orthorhombic HfCu2 [Imma, no. 74], no spin by r2SCAN meta-GGA → mean atomic volume 14.8 A^3/atom
orthorhombic Ti3BO [Cmcm, no. 63] by r2SCAN meta-GGA → mean atomic volume 11.5 A^3/atom